compound, case, functional, remark, result
the reaction CH3CHCHC* → CH2CHCHC* + H* on Ir(111), -, optB88-vdW//rev-vdW-DF2, not checked against measurements, ΔE_rxn (species adsorbed separately) -0.13 eV
reaction cyclo[C(CHC)CH(O)CHCCCH]* → cyclo[C(CH)CH(O)CHCCCH]* + C* on Ru(10-11), -, r2SCAN+rVV10//rev-vdW-DF2, not checked against measurements, ΔE_rxn (species adsorbed separately) -0.51 eV
"native oxide of tungsten, modeled as amorphous WO₃ with 4.1 OH per nm²", "reaction O-H* + HfCpCl3 → O-Hf(C5H5)Cl2* + HCl (HfCpCl3 = trichloro(cyclopentadienyl)hafnium), cell footprint 1.46 nm²", ωB97M-V//r2SCAN+rVV10, not checked against measurements; one patch of a glass that a learned potential made, "ΔE, separated reactants → adsorbed products -0.79 eV; reaction energy including product desorption, relative to the separated reactants -0.71 eV; by-product desorption energy 0.08 eV"
clean (100) surface of TiN, "reaction Hf(MeCp)2Me(OMe) → C14H19HfO* + H* (by C-H scission, with the H going to the surface's N; Hf(MeCp)2Me(OMe) = methoxo(methyl)bis(methylcyclopentadienyl)hafnium), cell footprint 1.16 nm²", RPBE//r2SCAN+rVV10, not checked against measurements, "ΔE, separated reactants → adsorbed products 2.29 eV"
CH₃Cl* → CH₃* + Cl* on Rh(111), -, RPBE//rev-vdW-DF2, not checked against measurements, ΔE_rxn (species adsorbed separately) -0.81 eV
bare Pt(111), "reaction Hacac → acac* + H* (by O-H scission; Hacac = acetylacetone (enol)), 1.07 nm² cell", optB88-vdW//r2SCAN+rVV10, not checked against measurements; its electronic state is in doubt, "ΔE, separated reactants → adsorbed products -0.68 eV"
the reaction Al(CH3CH(CH2)CH3)3Cl* + ScCp2* → Sc(CH3CH(CH2)CH3)Cp2* + Al(CH3CH(CH2)CH3)2Cl* on Al/Sc-terminated Al3Sc(111), -, optB88-vdW//rev-vdW-DF2, this method puts whole depositions too far uphill; a pose with a barely broken bond is lower, ΔE_rxn (species adsorbed separately) -0.05 eV
the reaction CH3C(O)CC(CH2)O* + O* → CH3C(O)CC(CH)O* + OH* on Mo(110), -, r2SCAN+rVV10//rev-vdW-DF2, not checked against measurements, ΔE_rxn (species adsorbed separately) 0.80 eV
AlH₂(N(CH₃)₃)* → AlH₂* + N(CH₃)₃* on the Al-terminated Al₃Ti(110) surface, -, RPBE//rev-vdW-DF2, this method puts whole depositions too far uphill, ΔE_rxn (species adsorbed separately) 0.12 eV
reaction CN* → C* + N* on Al-terminated θ-CuAl2(001), -, rev-vdW-DF2, not checked against measurements; the surface itself rearranges, ΔE_rxn (species adsorbed separately) -0.84 eV
*CH₂NCH → *CH₂N + *CH on the Si-terminated (112) facet of tetragonal-phase MoSi₂, -, RPBE//rev-vdW-DF2, not checked against measurements; the surface itself rearranges, ΔE_rxn (species adsorbed separately) -0.46 eV
"amorphous SiO2 with 4.1 OH per nm², carrying the product of O-H* + Mo(C6H6)2 → O-Mo(C6H6)(C6H6·H)*", "reaction Mo(C6H6)(C6H6·H)* + H2 → Mo(C6H6·H)(H2)* + C6H6 (with further changes of bonds, with the co-reactant's H-H bond parted), cell footprint 1.45 nm²", rev-vdW-DF2//r2SCAN+rVV10, not checked against measurements; one patch of a glass that a learned potential made; other bonds change too; the precursor's own reaction is doubtful; the slab has a lower form, "reaction energy including product desorption, relative to the separated reactants 1.30 eV"
"W (110), bare", "reaction [O]* + Mo(CO)6 → [O]Mo(CO)5* + CO at a full inhibitor layer of CF3COOH (bound by CF3COOH → C2OF3* + O* + ½ H2; 3.4 per nm²), cell footprint 1.48 nm²", optB88-vdW//r2SCAN+rVV10, not checked against measurements, "ΔE, separated reactants → adsorbed products 0.36 eV; reaction energy including product desorption, relative to the separated reactants 0.95 eV"
reaction cyclo[C(CH₂CH₃)(SiCl₂)CHCHCHCH]* → cyclo[C(CH₂CH₃)(SiCl)CHCHCHCH]* + Cl* on Si-terminated NiSi₂(111), -, rev-vdW-DF2, not checked against measurements, ΔE_rxn (species adsorbed separately) -0.29 eV
amorphous Al2O3 with 7.2 OH per nm², "reaction O-H* + MoCp2H2 → O-MoH(C5H5)2* + H2 (MoCp2H2 = bis(cyclopentadienyl)dihydridomolybdenum), 1.11 nm² cell", r2SCAN+rVV10, not checked against measurements; one patch of a glass that a learned potential made; the slab has a lower form, "reaction energy including product desorption, relative to the separated reactants -0.11 eV"
reaction Ru(Me-amd)* → Ru* + Me-amd* on Ru/Si-terminated CsCl-type RuSi(110), "Me-amd: N,N'-dimethylacetamidinate", optB88-vdW//rev-vdW-DF2, this method puts whole depositions too far uphill, ΔE_rxn (species adsorbed separately) 0.28 eV
the reaction SiH2N(C(CH3)(NCH3))(CH3)* → Me-amd* + SiH2* on Si-terminated MnP-type RhSi(011) (axes b < a < c), "Me-amd: N,N'-dimethylacetamidinate", RPBE//rev-vdW-DF2, not checked against measurements, ΔE_rxn (species adsorbed separately) 0.10 eV
amorphous LaAlO3, "reaction La-O + NH3 → La-NH2 + H-O of one molecule with one La-O bond, at one 2.59 Å bond picked as typical, with the attacked La bonded to 7 O, and the leaving O to 1 Al and 3 La at angles of 92°, 99° and 102° to the bond", r2SCAN+rVV10, this method missed its lab check on reaction energies; a learned potential made the glass; other bonds change too; the search is unsure in glasses with a metal, "reaction energy ΔE referenced to the isolated molecule and the bare glass, negative if favorable 1.29 eV"
clean Ge(001)-2×1, "reaction Ga (adatom) + Ge (top layer) → Ga (top layer) + Ge (adatom) (an adatom's exchange into the top layer), 2.56 nm² cell", rev-vdW-DF2//r2SCAN+rVV10, not checked against measurements, Δ_rE 0.37 eV
amorphous HfO2 with 6.7 OH per nm², "reaction Hf(NMe2)4 → HfC8H24N4(H)* (in which the surface's O-H bond parts, with what it took from the surface in brackets; Hf(NMe2)4 = tetrakis(dimethylamido)hafnium) at a full inhibitor layer of butylamine (bound by BuNH2 + OH* → C4H10N* + H2O; 4.2 per nm²), 1.19 nm² cell", rev-vdW-DF2//r2SCAN+rVV10, "not checked against measurements; a product has no bond to the surface, and might desorb; one patch of a glass that a learned potential made", "ΔE, separated reactants → adsorbed products 0.41 eV"
4H-SiC(0001̄) with H on all other sites, "reaction BH2* → BH* + H* (decomposition of an adsorbed fragment; the group's H moves to a surface C atom that is two bonds from its site) at two neighbouring top atoms (C-BH2 and bare C), cell cross-section 0.98 nm² parallel to the surface", ωB97M-V//r2SCAN+rVV10 with a CCSD(T) cluster correction, not checked against measurements, Δ_rE -0.07 eV
the reaction CH3C* → CH2C* + H* on Al/Rh-terminated RhAl(110), -, r2SCAN+rVV10//rev-vdW-DF2, not checked against measurements, ΔE_rxn (species adsorbed separately) -0.06 eV
conversion of adsorbed Ir(CO)₃ and adsorbed AlH₃Cl into adsorbed IrH(CO)₃ and adsorbed AlH₂Cl on Al/Ir-terminated IrAl(110), -, r2SCAN+rVV10//rev-vdW-DF2, this method puts whole depositions too far uphill; a bond is so stretched that an adsorbate may be little more than its pieces, ΔE_rxn (species adsorbed separately) -0.15 eV
"Si(100)-p(2×2) (bare surface, buckled dimers)", "reaction PCl3 → PCl* + Cl* + Cl*, cell footprint 1.18 nm²", r2SCAN+rVV10, not checked against measurements, "ΔE, separated reactants → adsorbed products -3.91 eV"